Simulation summary

UHg3Rb2Br6 in C2/m, no. 12 by HSE06 -> calculated minimum direct band gap 1.78 eV
Zr4YO9 in P1, no. 1 by GW (G₀W₀@r2SCAN) -> calculated minimum direct band gap 1.09 eV, calculated band gap including spin-orbit coupling 0.98 eV, VBM splitting between the two spin channels 4.56 eV
BaAg2Hg2O4 in P4/nbm by GW (G₀W₀@r2SCAN) -> calculated minimum direct band gap 2.88 eV, calculated band gap including spin-orbit coupling 2.38 eV, calculated lowest direct energy gap with spin–orbit effects 2.79 eV
In2ZnAg2S5 in Cm, no. 8 by GW (G₀W₀@r2SCAN) -> calculated minimum direct band gap 1.51 eV, calculated band gap including spin-orbit coupling 1.50 eV, calculated lowest direct energy gap with spin–orbit effects 1.50 eV